Ca4 O20 Si4 Ti3 Zr1 (P-1, No. 2), (01-1) surface, top layer O, then O and Ca2Si2O2, from the bulk band edges; r2SCAN; ionisation energy 8.0 eV
Hg1 Mg1 Te2 (R3m, No. 160), (10-14) surface, top layer a half layer of MgHg, then 2 Te, from the bulk band edges; r2SCAN+rVV10; ionisation energy 5.7 eV
NaUO2(BO3) (Pbcm), (010) surface, ending in O over U, from the bulk band edges; HSE06; ionisation energy 7.7 eV
antiperovskite Sr3GeO (Pnma, No. 62), (100) surface, top layer 2 Sr, then Ge, from the bulk band edges; HSE06; ionisation energy 1.8 eV
F4 H1 K1 O1 Te1 (P21, No. 4), (001) surface, top layer F, then TeF, from the bulk band edges; r2SCAN; ionisation energy 7.7 eV
Be5Te3Se2 (I-4m2), (1110) surface, ending in Be5Te3Se2 over Be5Te3Se2, from the bulk band edges; r2SCAN; ionisation energy 5.5 eV
F5 K2 Ti1 (Pnma, No. 62), (001) surface, top layer K, then 2 F, K and 2 F, from the bulk band edges; r2SCAN+U; ionisation energy 3.0 eV
C8H18Cu3N12O6S2 (P-1, No. 2), (001) surface, top layer H, then H, H, C and N, from the bulk band edges; HSE06; ionisation energy 6.1 eV
As2 Ru3 Ti2 (R3m, No. 160), (10-11) surface, top layer As, then Ru, Ti, Ru, As and Ru, from the bulk band edges; HSE06; ionisation energy 4.4 eV
La11 O24 Y5 (C2, No. 5), (110) surface, top layer LaO2, then Y2O, from the bulk band edges; HSE06; ionisation energy 5.3 eV
Zn2P2Se6 (R-3), (0001) surface, ending in 3 Se over P, from the bulk band edges; HSE06; ionisation energy 6.1 eV
Cr1 P1 S4 (C2/m, No. 12), (111) surface, top layer S, then S and Cr, from the bulk band edges; HSE06; ionisation energy 6.4 eV
Cu2ZnSiSe2S2 (C2), (110) surface, ending in half a plane of Se over Zn, from the bulk band edges; r2SCAN; ionisation energy 5.2 eV
C28H28CuN14 (P-1), (111) surface, ending in H over N (out of C2HN2), C, H (out of CH), C, HN2, C (out of CH), CHN, H, H, H, C2HN (out of C2HN2), CH, CH3 and C2H2, from the bulk band edges; r2SCAN+rVV10; ionisation energy 5.5 eV
Ba2 O10 P2 U1 (C2/m, No. 12), (100) surface, top layer O, then Ba, from the bulk band edges; r2SCAN; ionisation energy 7.0 eV
Ga3 N4 Sc1 (Cm, No. 8), (11-1) surface, top layer ScGaN2, then Ga2N2, from the bulk band edges; HSE06; ionisation energy 4.7 eV